Calculations on triclinic C14H4S12 (P-1) with r²SCAN+rVV10 shifted to the HSE06 gap yield a calculated optical absorption onset relative to E_g of 0.12 eV, a direct optical absorption onset E_onset at 10 μm⁻¹ of 3.07 eV, a direct contribution to the absorption coefficient at 589 nm of 1.1 per μm and an ideal solar cell efficiency for a 0.5 μm thick absorber with direct absorption only of 17.0 %.